- Al2 C1 Y6 (Fm3̄m), (111) face, 11.1 Å thin film: HSE06 (remark: doubtful: it includes the strain energy of another functional's geometry) surface energy σ 1.04 J m⁻²
- Cd1 Se1 (Pmmn), (100) face, 10.8 Å thin film: HSE06 surface energy σ 0.28 J m⁻²
- Sc2 Se1 Si1 (R3̄m), (101̄0) face, 10.9 Å thin film: PBEsol surface energy σ 1.71 J m⁻²
- La5 Pt1 Zn4 (P4/mmm), (110) face, 5.2 Å thin film: PET-OMAD-S (machine-learned potential) (remark: doubtful: the cells may differ in a second way, such as a distortion that only some of them made, so their differences needn't come from the stated change) surface energy σ 0.74 J m⁻²
- Co2 Ni1 Pd3 (P3m1), (112̄0) face, 7.9 Å thin film: r2SCAN surface energy σ 1.83 J m⁻²
- Cu5 Rh1 (C2/m), (010) face, 3.6 Å thin film: PBEsol surface energy σ 1.99 J m⁻²
- Fe1 Hf2 Pt1 Sb2 (I4̄2d), (110) face, 6.6 Å thin film: vdW-DF-cx (remark: doubtful: it includes the strain energy of another functional's geometry) surface energy σ 1.97 J m⁻²
- Cd1 Hg1 S3 Zn1 (P2₁), (100) face, 6.0 Å thin film: LDA (remark: doubtful: it includes the strain energy of another functional's geometry) surface energy σ 0.47 J m⁻²